{"compound": "NiB (nickel monoboride)", "space_group": "I4_1/amd", "system": "(110) face, t_film = 4.1 Å", "method": "DFT-LDA", "near-Fermi-level density of states (DOS, window half-width ≈ 0.2 eV) [states/eV per atom]": 0.368}
{"compound": "Pt4PdZn5(110) surface", "space_group": "P4/mmm", "system": "t_film = 4.0 Å", "method": "r2SCAN meta-GGA", "near-Fermi-level density of states (DOS, window half-width ≈ 0.2 eV) [states/eV per atom]": 0.316}
{"compound": "Co2Pt2Ni3(11-20) surface", "space_group": "R3m", "system": "t_film = 3.9 Å", "method": "DFT (PBEsol)", "near-Fermi-level density of states (DOS, window half-width ≈ 0.2 eV) [states/eV per atom]": 1.428, "degree of spin polarisation around E_F [%]": -66.57, "highest spin magnetic moment among all atomic sites [μ_B]": 2.049}
{"compound": "U2Pt2In(100) surface", "space_group": "P4/mbm", "system": "t_film = 11.5 Å", "method": "PBEsol+D3(BJ)-ATM", "remark": "not the ground state", "near-Fermi-level density of states (DOS, window half-width ≈ 0.2 eV) [states/eV per atom]": 2.485, "degree of spin polarisation around E_F [%]": 68.71, "highest spin magnetic moment among all atomic sites [μ_B]": 2.335}
{"compound": "Nb4Ru", "space_group": "C2/m", "method": "rMS-RPBEl", "near-Fermi-level density of states (DOS, window half-width ≈ 0.2 eV) [states/eV per atom]": 0.742}
{"compound": "As3Se4", "space_group": "R-3m", "system": "free-standing 2D crystal, thickness 1 layer", "method": "rVV10", "near-Fermi-level density of states (DOS, window half-width ≈ 0.2 eV) [states/eV per atom]": 0.391}
{"compound": "MnRuIrGe(110) surface", "space_group": "F-43m", "system": "t_film = 6.3 Å", "method": "HSE06 hybrid DFT", "near-Fermi-level density of states (DOS, window half-width ≈ 0.2 eV) [states/eV per atom]": 0.424, "degree of spin polarisation around E_F [%]": 9.94, "highest spin magnetic moment among all atomic sites [μ_B]": 4.353}
{"compound": "BaRhAg2In4(11-20) surface", "space_group": "R-3m", "system": "t_film = 11.5 Å", "method": "r2SCAN meta-GGA", "remark": "doubtful", "near-Fermi-level density of states (DOS, window half-width ≈ 0.2 eV) [states/eV per atom]": 0.390}
{"compound": "perovskite YVO3(001) surface", "space_group": "Pnma", "system": "t_film = 7.8 Å", "method": "r2SCAN meta-GGA", "near-Fermi-level density of states (DOS, window half-width ≈ 0.2 eV) [states/eV per atom]": 0.243, "degree of spin polarisation around E_F [%]": 100, "highest spin magnetic moment among all atomic sites [μ_B]": 1.644}
{"compound": "FeCo4Pt", "space_group": "P6/mmm", "system": "(10-10) surface, 10.4 Å film", "method": "DFT (PBEsol)", "near-Fermi-level density of states (DOS, window half-width ≈ 0.2 eV) [states/eV per atom]": 0.915, "degree of spin polarisation around E_F [%]": -61.67, "highest spin magnetic moment among all atomic sites [μ_B]": 2.704}
{"compound": "Zr4ZnIn(100) surface", "space_group": "C2/m", "system": "t_film = 14.6 Å", "method": "HISS", "near-Fermi-level density of states (DOS, window half-width ≈ 0.2 eV) [states/eV per atom]": 0.555}
{"compound": "PdSn(110) surface", "space_group": "Pnma", "system": "t_film = 9.9 Å", "method": "DFT (PBEsol)", "remark": "doubtful", "near-Fermi-level density of states (DOS, window half-width ≈ 0.2 eV) [states/eV per atom]": 0.366}
{"compound": "V3GaC", "space_group": "Cmcm", "method": "r2SCAN+SOC", "near-Fermi-level density of states (DOS, window half-width ≈ 0.2 eV) [states/eV per atom]": 0.576}
{"compound": "Y5Bi4S(110) surface", "space_group": "I4/m", "system": "t_film = 6.8 Å", "method": "DFT (PBEsol)", "near-Fermi-level density of states (DOS, window half-width ≈ 0.2 eV) [states/eV per atom]": 0.433}
{"compound": "PtZn3", "space_group": "I4/mmm", "system": "(100) surface, 5.7 Å film", "method": "AM05", "remark": "doubtful", "near-Fermi-level density of states (DOS, window half-width ≈ 0.2 eV) [states/eV per atom]": 0.263}
{"compound": "AuGa", "system": "slab cut parallel to the (10-10) plane, thickness ~10 Å, In replacing the outermost Ga atoms", "method": "BEEF-vdW", "near-Fermi-level density of states (DOS, window half-width ≈ 0.2 eV) [states/eV per atom]": 0.418}
{"compound": "Zr2Ni3CuGa2(11-20) surface", "space_group": "P3m1", "system": "t_film = 10.2 Å", "method": "HSE06 hybrid DFT", "near-Fermi-level density of states (DOS, window half-width ≈ 0.2 eV) [states/eV per atom]": 0.507}
{"compound": "MoPt2Si2Ge", "system": "slab cut parallel to the (010) plane, approximately 9 Å thick, indexed in the unit cell of the ordered structure", "method": "HSE12s", "near-Fermi-level density of states (DOS, window half-width ≈ 0.2 eV) [states/eV per atom]": 0.383}
{"compound": "CoNi4", "space_group": "I4/m", "system": "(110) surface, 3.9 Å film", "method": "HSE06 hybrid DFT", "near-Fermi-level density of states (DOS, window half-width ≈ 0.2 eV) [states/eV per atom]": 0.210, "degree of spin polarisation around E_F [%]": -10.40, "highest spin magnetic moment among all atomic sites [μ_B]": 2.158}
{"compound": "Pd7Cu5(100) surface", "space_group": "C2/m", "system": "t_film = 7.2 Å", "method": "DFT (PBEsol)", "remark": "doubtful: the cells may differ in a second way, such as a distortion that only some of them made, so their differences needn't come from the stated change", "near-Fermi-level density of states (DOS, window half-width ≈ 0.2 eV) [states/eV per atom]": 1.487}
{"compound": "BaNiO2", "system": "slab cut parallel to the (100) plane, thickness ~14 Å, Se replacing the outermost O atoms", "method": "r2SCAN meta-GGA", "near-Fermi-level density of states (DOS, window half-width ≈ 0.2 eV) [states/eV per atom]": 0.189, "degree of spin polarisation around E_F [%]": 32.79, "highest spin magnetic moment among all atomic sites [μ_B]": 0.293}
{"compound": "ZrTiAs2(11-20) surface", "space_group": "R3m", "system": "t_film = 3.7 Å", "method": "MS-B86bl", "near-Fermi-level density of states (DOS, window half-width ≈ 0.2 eV) [states/eV per atom]": 0.674}
{"compound": "YHfCu4", "space_group": "P4/mmm", "method": "HSE06 hybrid DFT", "near-Fermi-level density of states (DOS, window half-width ≈ 0.2 eV) [states/eV per atom]": 0.326}
{"compound": "Nb3Ru", "space_group": "Cmcm", "system": "(001) surface, 6.8 Å film", "method": "r2SCAN meta-GGA", "near-Fermi-level density of states (DOS, window half-width ≈ 0.2 eV) [states/eV per atom]": 0.943}
{"compound": "CeOsSi3", "space_group": "I4mm", "method": "mBEEF", "near-Fermi-level density of states (DOS, window half-width ≈ 0.2 eV) [states/eV per atom]": 0.681}
{"compound": "Zr2Zn3", "space_group": "Cmcm", "method": "DFT (PBEsol)", "near-Fermi-level density of states (DOS, window half-width ≈ 0.2 eV) [states/eV per atom]": 0.987, "VRH shear modulus G [GPa]": 45.98, "polycrystalline Young's modulus (Hill) [GPa]": 121.1, "Voigt-Reuss-Hill Poisson ratio ν_VRH": 0.317, "v_L (polycrystal) [km/s]": 4.853, "S-wave velocity of the polycrystalline material [km/s]": 2.512}
{"compound": "SrRuIrSi2", "space_group": "I-4m2", "system": "(100) surface, 6.2 Å film", "method": "DFT (PBEsol)", "near-Fermi-level density of states (DOS, window half-width ≈ 0.2 eV) [states/eV per atom]": 0.656}
{"compound": "RuCo2Ni2(001) surface", "space_group": "C2/m", "system": "t_film = 10.6 Å", "method": "HSE06 hybrid DFT", "near-Fermi-level density of states (DOS, window half-width ≈ 0.2 eV) [states/eV per atom]": 0.452, "degree of spin polarisation around E_F [%]": -24.34, "highest spin magnetic moment among all atomic sites [μ_B]": 2.272}
{"compound": "Ti3Ta(100) surface", "space_group": "Imm2", "system": "t_film = 7.0 Å", "method": "r2SCAN+D3(BJ)-ATM+SOC", "near-Fermi-level density of states (DOS, window half-width ≈ 0.2 eV) [states/eV per atom]": 1.296}
{"compound": "CaPd2Sb(001) surface", "space_group": "Pnma", "system": "t_film = 9.1 Å", "method": "DFT-LDA", "near-Fermi-level density of states (DOS, window half-width ≈ 0.2 eV) [states/eV per atom]": 0.446}
{"compound": "La2Sb(110) surface", "space_group": "Pnma", "system": "t_film = 8.1 Å", "method": "r2SCAN meta-GGA", "near-Fermi-level density of states (DOS, window half-width ≈ 0.2 eV) [states/eV per atom]": 0.926}
{"compound": "Fe8Co2Si(001) surface", "space_group": "C2/m", "system": "t_film = 11.9 Å", "method": "r2SCAN+rVV10", "near-Fermi-level density of states (DOS, window half-width ≈ 0.2 eV) [states/eV per atom]": 0.611, "degree of spin polarisation around E_F [%]": -42.27, "highest spin magnetic moment among all atomic sites [μ_B]": 3.138}